* Ba₂PdAuAl₆ intermetallic (space group R3̄m, rhombohedral): r2SCAN interband contribution to ε_2 at 0.5 eV 21, interband contribution to ε_2 at 0.75 eV 22, interband contribution to ε_2 at 1 eV 26, interband contribution to ε_2 at 1.25 eV 31, interband contribution to ε_2 at 1.5 eV 32, interband contribution to ε_2 at 2 eV 25
* NbMo intermetallic (space group Imma, orthorhombic): r2SCAN interband contribution to ε_2 at 3 eV 22, interband contribution to ε_2 at 5 eV 21
* Y₂PdGa intermetallic (space group P4/mmm, tetragonal): r2SCAN interband contribution to ε_2 at 0.5 eV 68, interband contribution to ε_2 at 0.75 eV 44, interband contribution to ε_2 at 1 eV 30, interband contribution to ε_2 at 1.25 eV 24, interband contribution to ε_2 at 1.5 eV 23, interband contribution to ε_2 at 2 eV 17
* Y₃RuZn₂ intermetallic (space group Cmmm, orthorhombic): r2SCAN interband contribution to ε_2 at 0.5 eV 84, interband contribution to ε_2 at 0.75 eV 46, interband contribution to ε_2 at 1 eV 23, interband contribution to ε_2 at 1.25 eV 17, interband contribution to ε_2 at 1.5 eV 16, interband contribution to ε_2 at 2 eV 13
* TiNi austenite: r2SCAN interband contribution to ε_2 at 0.5 eV 70, interband contribution to ε_2 at 0.75 eV 25, interband contribution to ε_2 at 1 eV 22, interband contribution to ε_2 at 1.25 eV 15, interband contribution to ε_2 at 1.5 eV 7.9, interband contribution to ε_2 at 2 eV 5.1
* YAgIn₃ intermetallic (space group I4mm, tetragonal): r2SCAN interband contribution to ε_2 at 3 eV 18, interband contribution to ε_2 at 5 eV 3.8
* bismuth indium tin telluride (BiInSn₂Te₄) (space group I4̄m2, tetragonal): r2SCAN+rVV10 interband contribution to ε_2 at 3 eV 13, interband contribution to ε_2 at 5 eV 2.6
* Mg2TiSn (space group P4/mmm): r2SCAN interband contribution to ε_2 at 3 eV 19, interband contribution to ε_2 at 5 eV 11
* MgHf₅Ru₆ intermetallic (space group Immm, orthorhombic): r2SCAN interband contribution to ε_2 at 3 eV 17, interband contribution to ε_2 at 5 eV 14
* Sc6SnTe5 (space group C2/m): r2SCAN+rVV10 interband contribution to ε_2 at 0.5 eV 13, interband contribution to ε_2 at 0.75 eV 4.5, interband contribution to ε_2 at 1 eV 3.3, interband contribution to ε_2 at 1.25 eV 4.5, interband contribution to ε_2 at 1.5 eV 6.2, interband contribution to ε_2 at 2 eV 9.0
* Ca₂LaNi₆Zn₉ intermetallic (space group P6/mmm, hexagonal): r2SCAN interband contribution to ε_2 at 3 eV 12, interband contribution to ε_2 at 5 eV 5.5
* Ti₃NbGa₂ intermetallic (space group P4/mmm, tetragonal): r2SCAN interband contribution to ε_2 at 3 eV 16, interband contribution to ε_2 at 5 eV 12